Computed values

With LAK on r2SCAN geometries, we obtain for gallium-doped cubic-phase ZnS (F-43m) (Ga on 1.56% of Zn sites, 4.0×10²⁰ Ga atoms per cm³) (periodic neutral impurities, r2SCAN lattice of the undoped host, spin-orbit coupling neglected) (remark: not checked against measurements) a mean energy of the minority-spin Ga s level in the conduction band (above the valence band edge) of 3.50 eV, a bottom of the minority-spin Ga s level in the conduction band (above the valence band edge) of 3.40 eV, a top of the minority-spin Ga s level in the conduction band (above the valence band edge) of 3.56 eV, a filling of the minority-spin Ga s level in the conduction band of 0.0 % and a share on Ga of the minority-spin Ga s level in the conduction band of 37 %.